Q: What does HSE06 on r²SCAN geometries give for an O atom (bonded to 2 In and 1 Ga; 3.93 Å from the defect) at interstitial H (charge +1; as a hydroxyl; nearest metals In at 2.6 Å, In at 2.6 Å, In at 2.9 Å, In at 3.2 Å and Ga at 3.4 Å) in non-crystalline In-Ga oxide of metal composition In:Ga = 2:1 (remark: such values missed their lab check; a learned potential made the glass)?
A: The quadrupole coupling C_Q of ¹⁷O is 3.64 MHz.

Q: What does LAK on r²SCAN geometries give for an O atom (bonded to 2 In and 1 Ga; 1.70 Å from the defect) at an O vacancy holding two H (charge +2; as one H on metal and a hydroxyl; the missing O was bonded to 1 In and 2 Ga; nearest metals Ga at 1.7 Å, Ga at 2.2 Å, In at 2.4 Å, In at 3.2 Å and Ga at 3.4 Å) in non-crystalline In-Ga oxide of metal composition In:Ga = 3:1 (remark: such values missed their lab check; a learned potential made the glass; includes a lasting rearrangement of the glass; the sign means little, as η is near 1)?
A: The quadrupole coupling C_Q of ¹⁷O is 2.30 MHz.

Task: estimate the r²SCAN with semicore states result for an O atom (bonded to 3 In and 1 Zn at 1.98 to 2.16 Å) in amorphous InGaZnO4 (defect-free, quenched sample 1) (remark: such values missed their lab check; a learned potential made the glass).
Answer: quadrupole coupling C_Q of ¹⁷O -2.24 MHz

Task: estimate the DFT-r2SCAN result for an O atom (bonded to 3 In at 2.09 to 2.17 Å) in amorphous In-Ga-Zn oxide (In:Ga:Zn = 4:1:1) (defect-free, quenched sample 4) (remark: such values missed their lab check; a learned potential made the glass).
Answer: quadrupole coupling C_Q of ¹⁷O -3.66 MHz and field-gradient asymmetry η 0.88

Q: What does LAK on r²SCAN geometries give for an O atom (bonded to 2 In and 2 Zn; 2.80 Å from the defect) at an O vacancy (charge 0; the missing O was bonded to 1 In and 3 Zn; nearest metals Zn at 1.4 Å, Zn at 1.8 Å, Zn at 1.9 Å, In at 2.3 Å and Zn at 3.0 Å) in non-crystalline In-Zn oxide of metal composition In:Zn = 1:1 (remark: such values missed their lab check; a learned potential made the glass)?
A: The quadrupole coupling C_Q of ¹⁷O is 2.47 MHz.

Q: What does LAK on r²SCAN geometries give for an O atom (bonded to 3 Ga; 3.80 Å from the defect) at interstitial H (charge -1; as H on metal; nearest metals Ga at 1.7 Å, Ga at 2.0 Å, Ga at 2.2 Å, Ga at 2.7 Å and Ga at 2.9 Å) in non-crystalline Ga-Zn oxide of metal composition Ga:Zn = 5:1 (remark: such values missed their lab check; a learned potential made the glass; usually not the lowest form at this charge)?
A: The quadrupole coupling C_Q of ¹⁷O is 5.29 MHz.

Q: What does LAK on r²SCAN geometries give for an O atom (bonded to 1 Ga and 3 Zn; 2.30 Å from the defect) at interstitial H (charge +1; as a hydroxyl; nearest metals Ga at 2.3 Å, Zn at 2.4 Å, Zn at 2.7 Å, Zn at 2.7 Å and Ga at 3.2 Å) in amorphous In-Ga-Zn-O (In:Ga:Zn = 1:3:2) (remark: such values missed their lab check; a learned potential made the glass)?
A: The quadrupole coupling C_Q of ¹⁷O is 2.69 MHz.

Q: What does DFT-r2SCAN give for an O atom (bonded to 1 In and 2 Ga; 2.93 Å from the defect) at interstitial H (charge -1; as a hydroxyl; nearest metals Ga at 2.6 Å, In at 2.6 Å, In at 2.6 Å, In at 2.7 Å and In at 3.2 Å) in non-crystalline In-Ga oxide of metal composition In:Ga = 1:1 (remark: such values missed their lab check; a learned potential made the glass; it may ionize in a larger cell; metals trap two of the electrons, and in HSE06 such forms are almost never as stable as charge +1)?
A: The quadrupole coupling C_Q of ¹⁷O is 5.89 MHz and the field-gradient asymmetry η is 0.60.